Simulation summary

YSc2Ir3 (P4/mmm, #123) / DFT-r2SCAN / lattice constant a: 3.262 angstrom / lattice parameter c: 10.00 angstrom / mass per unit volume: 11.79 g/cc / mean NN distance: 2.814 angstrom / minimum distance between any two atoms: 2.779 angstrom
Ti3V2N4 (C2/m, #12) / DFT-r2SCAN / lattice constant a: 9.761 angstrom / lattice parameter b: 2.948 angstrom / lattice parameter c: 7.378 angstrom / mass per unit volume: 5.581 g/cc / mean NN distance: 2.027 angstrom / conventional unit-cell parameter β: 122.3 deg
Sr2Y2Cu2SeSTe4 (Amm2, #38) / PET-OMat-S+D3(BJ) (machine-learned potential) / formation energy from the elements: -1.38 eV/atom
Ta2Nb2Ru5Co (Cm, #8) / DFT (LDA) / N(E) within ~0.4 eV of EF: 0.647 states/eV per atom